First-principles data

We ran PBEsol on the (100) face of Co₃Ni (space group #139) (5.2 Å thick film) and found that its work function is 4.89 eV.

We ran HISS on the (110) face of L21 AlPd₂Ti (19.7 Å thick film) (remark: doubtful: it includes the strain energy of another functional's geometry) and found that its surface energy is 1.58 J/m2.

When an Irᵢ⁰ center in Ge₄IrRh₃Y₂ (space group #115) (30-atom host supercell) is calculated with r2SCAN, the density of states within about 0.4 eV of the Fermi level is 0.404 states/eV per atom.

We ran AM05 on a Ca_Mg center (next to 3 Ni and 5 Rh) in Mg₄NiRh₃ (space group #166) (1-in-16 replacement) and found that its density of states within about 0.4 eV of the Fermi level is 0.647 states/eV per atom.

We ran r2SCAN on a P_Te center (site 2 of 4) in Pb₃SeSn₂Te₄ (space group #8) (1-in-12 replacement) and found that its substitution energy is 1.37 eV.

We ran AM05 on a V_Fe⁰ center in CoFeSi (space group #189) (27-atom supercell, referenced to the pure elements) (remark: doubtful: it includes the strain energy of another functional's geometry) and found that its defect formation energy is 1.85 eV.

When a V_Bi⁰ center in BiLiSr (space group #62) (24-atom host supercell) is calculated with AM05 (remark: doubtful: the moment doesn't fit the electron count, so bands are partly filled on this k-mesh), the net spin moment of the cell is 0.803 μB and the largest spin moment on one atom is 0.089 μB.

When a sheet of HfTeSe4 (space group P2/m) (1 layer) is calculated with LAK, the electron affinity is 4.42 eV.

When AuNiPd₂ (space group #123) is calculated with AM05, the density of states within about 0.4 eV of the Fermi level is 1.181 states/eV per atom and the largest spin moment on one atom is 0.832 μB.

When a Cr_Al center (6-fold site) in theta-Al₂O₃ (space group #12) (1-in-12 replacement) is calculated with r2SCAN, the net spin moment of the cell is 3 μB.

We ran r2SCAN on CCoCr₂Y (space group #123) (remark: doubtful: the cell isn't fully relaxed) and found that its density of states within about 0.4 eV of the Fermi level is 0.689 states/eV per atom, its spin polarisation near the Fermi level is -43.38 % and its largest spin moment on one atom is 2.326 μB.

When the (100) face of AgO₂Rb (space group #15) (6.5 Å thick film) is calculated with vdW-DF-C09, the ionization energy is 2.77 eV.